PBEsol ΔSCF on r2SCAN+rVV10 geometries gives a surface Ru atom (bonded to 9 Ru, and to F of the adsorbate; level with the adsorbate-free surface's top heavy atom; one of 3 alike) beside reacted SF4 (split into F3S (on Ru) and F (on Ru)) on bare Ru(0001) (coverage 0.99 per nm²) (remark: its lab check passed, but had no case like this; other products may be lower) a Ru 3d5/2 core-electron binding energy (CEBE) from E_F on a scale anchored to one measured line of 279.76 eV and a Ru 3d5/2 chemical shift referenced to the substrate's own Ru 3d5/2 line of -0.23 eV.
RPBE ΔSCF on r2SCAN+rVV10 geometries gives a surface Ru atom (bonded to 6 Al and 4 Ru, and to Cl of the adsorbate; 0.1 Å above the adsorbate-free surface's top heavy atom; one of 2 alike) beside reacted BCl3 (split into BCl2 (on Ru) and Cl (on Al and Ru)) on pristine RuAl(110) (adsorbed at a surface density of 1.00 × 10¹⁴ per cm²) (remark: its lab check passed, but had no case like this; its calibration, in a metal, may not carry over; other products may be lower) a Ru 3d5/2 core-electron binding energy (CEBE) from E_F on a scale anchored to one measured line of 278.69 eV.